First-principles data

HfPtCo<sub>2</sub>Ni<sub>2</sub> (#115), 4 + 4 superlattice
functional: SevenNet-0 (machine-learned potential)
volume: 12.9 Å3/atom